Simulation summary

dipolar dissociation (DD) channel e⁻ + GeH₃I → I⁻ + [GeH₃]⁺ + e⁻ (gas phase) / r2SCAN-D4//ωB97X-D3(BJ) (remark: not checked against measurements) / E_th (thermochemical, 0 K): 7.94 eV
gas-phase dissociative electron attachment e⁻ + AlCl2(NMe2) → AlCl2 + NMe2⁻ / CCSD(T)//ωB97X-D3(BJ) (remark: not checked against measurements) / E_th (thermochemical, 0 K): 3.57 eV
gas-phase dissociative electron attachment e⁻ + NbMe → Nb⁻ + CH3 / r2SCAN-D4//ωB97X-D3(BJ) (remark: not checked against measurements; an atom's spin-orbit lowering may be too small) / E_th (thermochemical, 0 K): 1.90 eV
the gas-phase dissociative electron attachment e⁻ + WClBr → WBr⁻ + Cl / ωB97M-V//ωB97X-D3(BJ) (remark: not checked against measurements; a ground state's spin is unsure) / E_th (thermochemical, 0 K): 2.81 eV
gas-phase dissociative ionization e⁻ + Ta(NtBu)H3 → TaH3⁺ + NtBu + 2 e⁻ / PBE0-D3(BJ)//ωB97X-D3(BJ) (remark: not checked against measurements) / E_th (thermochemical, 0 K): 14.27 eV
gas-phase DEA pathway from (CF₃)₂CHOH to the fragment anion CF₃⁻ and its neutral counterpart CF₃CHOH, parent molecule: hexafluoroisopropanol / r2SCAN-D4//ωB97X-D3(BJ) (remark: not checked against measurements) / E_th (thermochemical, 0 K): 1.93 eV
the gas-phase dissociative electron attachment e⁻ + HNEtMe → CH3NHCHCH3⁻ + H, parent molecule: ethylmethylamine / r2SCAN-D4//ωB97X-D3(BJ) (remark: not checked against measurements) / E_th (thermochemical, 0 K): 4.15 eV
the gas-phase dissociative ionization e⁻ + Co(MeCp)(CO)2 → Co(CO)2⁺ + MeCp + 2 e⁻ / r2SCAN-D4//ωB97X-D3(BJ) (remark: not checked against measurements) / E_th (thermochemical, 0 K): 11.09 eV
dissociative (e,2e) reaction of gas-phase CrO₂Cl leading to neutral CrOCl and the O⁺ ion / PBE0-D3(BJ)//ωB97X-D3(BJ) (remark: not checked against measurements; the double hybrid and the other functionals disagree) / E_th (thermochemical, 0 K): 18.04 eV
gas-phase dissociative electron attachment e⁻ + tBuOH → tBu + OH⁻, parent molecule: tert-butanol / CCSD(T)//ωB97X-D3(BJ) (remark: not checked against measurements) / E_th (thermochemical, 0 K): 2.30 eV
gas-phase EI fragmentation NBr₂ + e⁻ → [NBr]⁺ + Br + 2e⁻ / CCSD(T)//ωB97X-D3(BJ) (remark: not checked against measurements) / E_th (thermochemical, 0 K): 11.87 eV
gas-phase dissociative ionization e⁻ + Mg(OMe)2 → Mg(OMe)⁺ + OCH3 + 2 e⁻ / ωB97M-V//ωB97X-D3(BJ) (remark: not checked against measurements) / E_th (thermochemical, 0 K): 11.33 eV
the gas-phase dissociative electron attachment e⁻ + ZrCp → Zr + Cp⁻ / B2GP-PLYP-D3(BJ)//ωB97X-D3(BJ) (remark: not checked against measurements; a ground state's spin is unsure; an atom's spin-orbit lowering may be too small) / E_th (thermochemical, 0 K): 2.26 eV
gas-phase electron-impact dissociative ionization e + Ta(GeH₃)Cl₄ → TaCl₄⁺ + GeH₃ + 2e / PBE0-D3(BJ)//ωB97X-D3(BJ) (remark: not checked against measurements) / E_th (thermochemical, 0 K): 8.95 eV
dipolar dissociation (DD) channel e⁻ + S(O)H → H⁻ + [SO]⁺ + e⁻ (gas phase) / ωB97M-V//ωB97X-D3(BJ) (remark: not checked against measurements) / E_th (thermochemical, 0 K): 12.04 eV
gas-phase dissociative ionization e⁻ + Co(C2Me2)(CO)(NO) → Co(CO)(NO)⁺ + MeC≡CMe + 2 e⁻, C2Me2: 2-butyne / r2SCAN-D4//ωB97X-D3(BJ) (remark: not checked against measurements) / E_th (thermochemical, 0 K): 9.99 eV